First-principles data

According to SevenNet-0 (machine-learned potential), MoCo₃ (#139) has a lowest zone-centre optic mode frequency (negative when imaginary) of 151.9 cm-1.